Relaxed structures from a DFT study of B on Si's site next to Cl on C's site in SiC (P63mc); 4H polytype, on the hexagonal site of C and the quasi-cubic site of Si

They can include metastable forms, forms that only their symmetry keeps from distorting, and reference structures, such as a clean host or a free molecule. Many lattices were held, and may come from another functional. Learned potentials proposed many of the starting structures, and made any amorphous part.

A supercell with the defect (1 B, 79 C, 1 Cl and 79 Si atoms, charge -1, net moment 1 μB), relaxed in HSE06:
160
Lattice="-6.1558 10.6622 0 7.6948 -2.6655 -10.0772 -12.3116 -5.3311 0" pbc="T T T"
Si -0.009 -5.318 -10.073
Si -3.034 0.034 -10.062
Si 0.016 0.003 -10.066
Si -7.734 2.656 -10.075
Si 1.535 2.65 -10.067
Si -0.022 5.278 -10.065
Si 1.585 -2.659 -10.041
Si 4.572 -2.671 -10.041
Si -4.828 2.55 -9.999
B -1.17 2.444 -9.916
Si -3.086 5.987 -9.833
C -1.487 2.635 -8.304
C -6.15 -5.32 -8.194
C -3.077 -5.333 -8.192
C -7.696 -2.664 -8.197
C -4.613 -2.658 -8.195
C -1.539 -2.665 -8.196
C 1.509 -2.638 -8.153
C 4.661 -2.638 -8.155
C -9.234 -0.001 -8.186
C -6.161 -0.006 -8.189
C -3.07 -0.002 -8.185
C 0.013 -0.001 -8.177
C 3.082 -0.001 -8.188
C -10.769 2.658 -8.194
C -7.698 2.661 -8.188
C -4.628 2.653 -8.177
C 1.556 2.661 -8.179
C -6.153 5.335 -8.188
C 0.003 5.33 -8.18
C -3.069 5.294 -8.122
Si -4.62 -6.229 -7.57
Si -6.156 -3.547 -7.573
Si -3.073 -3.55 -7.572
Si -7.7 -0.895 -7.557
Si -4.613 -0.883 -7.562
Si -1.526 -0.894 -7.557
Si 4.628 -0.882 -7.553
Si -9.239 1.775 -7.554
Si -3.037 1.78 -7.597
Si 0.015 1.769 -7.564
Si 3.083 1.772 -7.558
Si -7.693 4.443 -7.559
Si -4.615 4.442 -7.554
Si -1.527 4.404 -7.589
Si 1.54 4.437 -7.556
Si -3.071 7.133 -7.621
Si -0.004 -3.542 -7.55
Si 1.537 -0.884 -7.54
Si -6.175 1.762 -7.539
Si 0.004 7.112 -7.547
C -7.7 -6.211 -5.666
C -9.236 -3.554 -5.662
C -6.172 -3.54 -5.685
C -3.067 -3.546 -5.685
C -10.77 -0.889 -5.659
C -7.697 -0.887 -5.662
C -4.619 -0.879 -5.677
C -1.538 -0.895 -5.659
C -9.234 1.777 -5.656
C -6.161 1.778 -5.656
C -3.068 1.786 -5.69
C -0.002 1.775 -5.664
C -10.776 4.425 -5.681
C -7.695 4.438 -5.672
C -4.625 4.443 -5.663
C -1.533 4.43 -5.678
C -6.157 7.105 -5.655
C -3.078 7.119 -5.673
C 1.54 -0.883 -5.648
C -12.308 1.775 -5.648
Si -6.147 -5.321 -5.065
Si -4.617 -2.672 -5.065
Si -3.076 0.004 -5.051
Si -4.611 2.671 -5.052
Si -9.246 5.338 -5.066
Si -3.074 5.341 -5.064
Si -9.233 -5.33 -5.037
Si -7.7 -2.664 -5.048
Si -1.536 -2.674 -5.034
Si -9.232 0.002 -5.034
Si -6.155 0 -5.038
Si -0.002 -0.001 -5.035
Si -10.77 2.668 -5.029
Si -7.699 2.673 -5.029
Si -1.536 2.667 -5.042
Si 1.538 2.664 -5.042
Si -6.163 5.331 -5.033
Si -0.001 5.328 -5.042
Si -4.609 7.994 -5.043
Si -1.546 8 -5.049
C -7.699 -2.668 -3.156
C -4.623 -2.607 -3.169
C -6.158 0.007 -3.153
C -3.077 0.004 -3.16
C -13.852 2.665 -3.15
C -4.612 2.669 -3.168
C -1.538 2.666 -3.151
C -12.365 5.306 -3.165
C -9.197 5.308 -3.176
C -3.078 5.331 -3.162
C -9.245 -5.332 -3.145
C -10.776 -2.668 -3.15
C -12.308 0.003 -3.148
C -9.232 0.003 -3.144
C -0.01 -0.006 -3.145
C -10.76 2.682 -3.123
C -7.695 2.672 -3.137
C -6.16 5.328 -3.139
Si -10.779 6.224 -3.058
C -7.7 7.975 -3.138
C -4.622 7.994 -3.148
Si -10.785 -4.447 -2.52
Si -7.71 -4.443 -2.527
Si -12.311 -1.774 -2.521
Si -9.236 -1.775 -2.52
Si -6.165 -1.766 -2.52
Si -3.073 -1.773 -2.519
Si -13.853 0.887 -2.53
Si -10.765 0.897 -2.514
Si -7.689 0.897 -2.506
Si -4.615 0.898 -2.526
Si -1.545 0.89 -2.51
Si -12.319 3.55 -2.522
Si -15.395 3.551 -2.523
Si -9.212 3.58 -2.472
Si -6.148 3.552 -2.516
Si -3.076 3.556 -2.528
Si -7.707 6.192 -2.475
Si -4.618 6.217 -2.525
Si -6.164 8.873 -2.515
C -6.223 -1.756 -0.651
C -10.794 -4.449 -0.624
C -12.308 -1.765 -0.625
C -9.242 -1.776 -0.624
C -13.854 0.882 -0.631
C -10.756 0.916 -0.621
C -7.687 0.907 -0.615
C -4.614 0.928 -0.648
C -1.548 0.895 -0.619
C -15.397 3.549 -0.623
C -12.319 3.533 -0.618
C -6.14 3.552 -0.62
C -3.07 3.559 -0.629
C -9.187 3.663 -0.553
C -7.772 6.123 -0.553
C -13.883 6.221 -0.622
Cl -10.752 6.194 -0.62
C -4.624 6.216 -0.627
C -9.179 8.887 -0.646
C -6.173 8.856 -0.62
Si -10.78 -2.666 -0.004
Si -12.301 0.012 -0.006
Si -9.218 0.011 -0.004
Si -0.031 -0.016 -0.005
Si -13.87 2.639 0
Si -4.608 2.671 -0.006
Si -1.538 2.666 -0.006
Si -3.084 5.326 -0.007
Si -4.631 7.988 -0.001
